Q: What does HSE06 give for gallium interstitial close to the amorphous HfO$_2$/amorphous In$_3$GaZn$_2$O$_8$ interface (0.0 Å into the amorphous In3GaZn2O8 from interface 2, bonded to 4 O at charge +3, bonded to 1 Ga + 3 O at charge +1) (remark: one site in one model; one charge is only metastable; includes a wider rearrangement of the stack; not converged with the cell's size; this method missed its lab check; includes rebonding)?
A: The vertical charge transition level above the VBM of amorphous In$_3$GaZn$_2$O$_8$ (charge +2 → +3) is 0.92 eV, the E$_{relax}$ after vertical transition (+2 → +3) is 3.16 eV and the mass-weighted displacement ΔQ between charge states +3 and +2 is 25.1 amu^½ Å.

Q: What does HSE06 give for oxygen interstitial close to the amorphous Al$_2$O$_3$/amorphous In$_3$GaZn$_2$O$_8$ interface (amorphous Al$_2$O$_3$ layer, 1.5 Å away from interface 2, bonded to 2 oxygen when the charge is +2, and to 2 aluminum and 1 gallium when it is -2) (remark: one site in one model; its depth differs with its charge; this method missed its lab check; includes rebonding)?
A: The vertical charge transition level above the VBM of amorphous In$_3$GaZn$_2$O$_8$ (charge +1 → 0) is 2.85 eV, the E$_{relax}$ after vertical transition (+1 → 0) is 1.98 eV and the mass-weighted displacement ΔQ between charge states +1 and 0 is 19.0 amu^½ Å.